{"compound": "Rh-Pt-Bi compound RhPt₂Bi₄", "space_group": "C2/m", "system": "(001) facet, 12.1 Å thick layer", "method": "vdW-DF2", "remark": "doubtful: it includes the strain energy of another functional's geometry", "surface energy [J/m²]": 0.85}
{"compound": "FeCo2", "space_group": "P-3m1", "method": "DFT (PBEsol)", "magnetic moment [μB per atom]": 2.02}
{"compound": "Fe-Co-Al compound Fe₂Co₂Al₇", "space_group": "C2/m", "system": "(100) facet, 8.9 Å thick layer", "method": "MVS", "density of states within about 0.2 eV of the Fermi level [states/eV per atom]": 0.463, "largest spin moment on one atom [μB]": 3.175}
{"compound": "InGa₄AlSb₆ (indium gallium aluminum antimonide)", "space_group": "Cm", "system": "(010) facet, 19.6 Å thick layer", "method": "r²SCAN+D4", "ionization energy [eV]": 4.73}
{"compound": "η-manganese(II) nitride", "system": "point defect As(Mn) (5-fold site), 1-in-24 replacement", "method": "optB88-vdW", "density of states within about 0.4 eV of the Fermi level [states/eV per atom]": 0.551, "spin polarisation near the Fermi level [%]": 7.01, "net spin moment of the cell [μB]": 3.049, "largest spin moment on one atom [μB]": 3.243}
{"compound": "PtAg", "space_group": "R-3m", "system": "(10-11) surface, 4.8 Å film", "method": "HSE06 hybrid DFT", "remark": "doubtful: it includes the strain energy of another functional's geometry", "surface energy [J/m²]": 1.37}
{"compound": "TaW₃S₄Se₄", "space_group": "Cm", "system": "point defect Sb(Se) (site 1 of 4), doped with 12.5% antimony", "method": "rev-vdW-DF2", "density of states within about 0.4 eV of the Fermi level [states/eV per atom]": 0.274}
{"compound": "La-Rh-Sn compound LaRhSn₃", "space_group": "I4mm", "system": "(100) facet, 4.7 Å thick layer", "method": "r2SCAN meta-GGA", "work function [eV]": 4.29}
{"compound": "(100) Sn₄GeSe₅ surface", "space_group": "I4", "system": "13.9 Å thick layer", "method": "DFT-LDA", "remark": "doubtful: it includes the strain energy of another functional's geometry", "surface energy [J/m²]": 0.38}
{"compound": "CaPtF6", "space_group": "R-3", "system": "Mg substituting for Ca, 1 in 4", "method": "HSE06 hybrid DFT", "substitution energy [eV]": 1.84}
{"compound": "LiScTiRuO₆", "space_group": "P2₁", "method": "SevenNet-l3i5 (machine-learned potential)", "volume [Å³ per atom]": 10.4}
{"compound": "GaMoO₄F", "space_group": "P4/nmm", "method": "r2SCAN meta-GGA", "lattice constant a [Å]": 6.785, "lattice constant c [Å]": 3.986, "density [g/cm³]": 4.501, "mean distance to the nearest neighbour [Å]": 1.815, "shortest distance between two atoms [Å]": 1.764}
{"compound": "YCuSTe", "space_group": "R3̄m", "method": "r2SCAN meta-GGA", "formation energy [eV per atom]": -1.32}
{"compound": "Ga₇AlTe₄Se₄", "space_group": "P3m1", "system": "point defect Ge(Ga) (site 5 of 7), 1-in-21 replacement", "method": "r²SCAN+rVV10", "remark": "doubtful", "net spin moment of the cell [μB]": 0.498, "largest spin moment on one atom [μB]": 0.065}
{"compound": "CsMg4As3", "space_group": "P4/mmm", "system": "neutral Cs interstitial, 32-atom cell, from the pure elements", "method": "r2SCAN meta-GGA", "formation energy [eV]": 2.57}
{"compound": "Rb2FeI4", "space_group": "P21", "system": "neutral I vacancy (site 3 of 4), 28-atom cell", "method": "PBEsol0", "net spin moment of the cell [μB]": 15, "largest spin moment on one atom [μB]": 3.568}
{"compound": "Zn-Al compound Zn₄Al", "space_group": "R3̄m", "system": "(101̄1) facet, 9.6 Å thick layer", "method": "DFT (PBEsol)", "remark": "doubtful", "density of states within about 0.2 eV of the Fermi level [states/eV per atom]": 0.302}
{"compound": "Co-Ni-Cu compound CoNiCu₂", "space_group": "P3m1", "method": "HSE06 hybrid DFT", "remark": "doubtful: the cells may be in different spin or electronic states, so their differences needn't come from the stated change", "density of states within about 0.4 eV of the Fermi level [states/eV per atom]": 0.398, "spin polarisation near the Fermi level [%]": -42.36, "largest spin moment on one atom [μB]": 2.131}
{"compound": "Hf2Ti3Ge4", "space_group": "P21/c", "method": "PET-OMAD-S (machine-learned potential)", "volume [Å³ per atom]": 16.4}
{"compound": "δ-Pd₂Al₃", "system": "substitutional vanadium on the Pd site, 1-in-18 replacement", "method": "MS-PBEl", "remark": "doubtful: it includes the strain energy of another functional's geometry", "substitution energy [eV]": 2.88}
{"compound": "Cs₂ScCl₅ (cesium scandium chloride)", "space_group": "P4/mmm", "method": "ωB97X", "calculated widest gap near the Fermi level [eV]": 10.16, "calculated gap between filled and empty levels [eV]": 10.16}
{"compound": "SrZnOTe", "space_group": "P2₁", "method": "r2SCAN meta-GGA", "calculated widest gap near the Fermi level [eV]": 2.412, "calculated gap between filled and empty levels [eV]": 2.412}
{"compound": "Hf-Pt-Pd compound HfPtPd₂", "space_group": "I4/mmm", "method": "r2SCAN meta-GGA", "volume [Å³ per atom]": 16.0}
{"compound": "V-Cr-Ir compound VCrIr₆", "space_group": "P6̄m2", "system": "neutral vanadium on the Ir site (site 1 of 2), 24 atoms per supercell, pure elements as reference", "method": "DFT (PBEsol)", "formation energy [eV]": -0.21}